First-principles data

Task: estimate the r²SCAN result for Sc$_{3}$Zr$_{5}$Ti (space group P$\bar{6}$2m, no. 189) (remark: the magnetic order is undecided).
Answer: largest atomic moment 0.62 μB, magnetisation 0.00 T, size of the spin polarisation at Fermi level 0.00 % and lead of parallel spins over the best other order -6 meV per magnetic atom

Task: estimate the r²SCAN result for GdB$_{3}$O$_{6}$ (space group P$\bar{6}$c2, no. 188).
Answer: largest atomic moment 6.87 μB, magnetisation 0.00 T and lead of parallel spins over the best other order -1 meV per magnetic atom

Q: What does r2SCAN+U give for KMoO$_{2}$ (space group R$\bar{3}$m, no. 166)?
A: The largest atomic moment is 1.78 μB, the magnetisation is 0.00 T and the lead of parallel spins over the best other order is -61 meV per magnetic atom.

Q: What does r2SCAN+U give for CaNi$_{2}$PdO$_{6}$ (space group Cmmm, no. 65)?
A: The largest atomic moment is 0.70 μB, the magnetisation is 0.00 T and the size of the spin polarisation at Fermi level is 92 %.

Task: estimate the r²SCAN result for LaMnAsO$_{6}$ (space group P312, no. 149).
Answer: largest atomic moment 2.48 μB, magnetisation 0.00 T and lead of parallel spins over the best other order -3 meV per magnetic atom

Task: estimate the r2SCAN+U result for Na$_{2}$AgCu$_{3}$O$_{6}$ (space group C2/m, no. 12).
Answer: largest atomic moment 0.35 μB, magnetisation 0.00 T, size of the spin polarisation at Fermi level 97 % and lead of parallel spins over the best other order -10 meV per magnetic atom

Q: What does r2SCAN+U give for Ni$_{4}$Ta$_{2}$O$_{9}$ (space group Pbcn, no. 60)?
A: The largest atomic moment is 1.68 μB, the magnetisation is 0.00 T and the lead of parallel spins over the best other order is -13 meV per magnetic atom.

Q: What does r²SCAN give for ScTi2VN2 (space group Amm2)?
A: The largest atomic moment is 0.69 μB, the magnetisation is 0.00 T, the size of the spin polarisation at Fermi level is 0.00 % and the lead of parallel spins over the best other order is -29 meV per magnetic atom.

Q: What does r²SCAN give for CuAlCr2Rh2S8 (space group Imm2)?
A: The largest atomic moment is 2.66 μB, the magnetisation is 0.00 T and the lead of parallel spins over the best other order is -13 meV per magnetic atom.

Q: What does r²SCAN give for TiV$_{3}$O (space group P4/nmm, no. 129) (remark: the magnetic order is undecided)?
A: The largest atomic moment is 0.62 μB, the magnetisation is 0.00 T, the size of the spin polarisation at Fermi level is 0.00 % and the lead of parallel spins over the best other order is -2.3 meV per magnetic atom.

Task: estimate the r²SCAN result for Mn$_{4}$BeB$_{3}$ (space group Imm2, no. 44).
Answer: largest atomic moment 2.51 μB, magnetisation 1.51 T, size of the spin polarisation at Fermi level 10 % and lead of parallel spins over the best other order 5 meV per magnetic atom

Q: What does r²SCAN give for Co3P (space group Pnma)?
A: The largest atomic moment is 1.37 μB, the magnetisation is 0.95 T, the size of the spin polarisation at Fermi level is 31 % and the lead of parallel spins over the best other order is 29 meV per magnetic atom.